Task: estimate the DFT (LDA) result for In1 Sb1 Sn1 (space group No. 107) (lattice fixed to that of InSnBi).
Answer: density of states within about 0.2 eV of the Fermi level 0.551 states/eV per atom

Q: What does DFT-r2SCAN give for Fe5 Si1 (space group No. 189) ((0001)-plane biaxial strain: +0.5%)?
A: The density of states within about 0.2 eV of the Fermi level is 0.749 states/eV per atom, the spin polarisation near the Fermi level is -57.59 % and the largest spin moment on one atom is 2.683 μB.